Calculated properties

Mn substituting for Si at the coincidence interface of B20 CoSi(001) with Ti-terminated TiN(111), one solute atom per 1.15 nm², matched at 6:15 surface cells, rotated by 0°, TiN strained by 1.5% and -2.4% by DFT (PBEsol) (remark: not checked against measurements; an idealized interface, with no sites tried inside the TiN; the interface was relaxed in a higher electronic state) → segregation energy from a substitutional site in bulk CoSi (negative if bound) (most stable site) -0.55 eV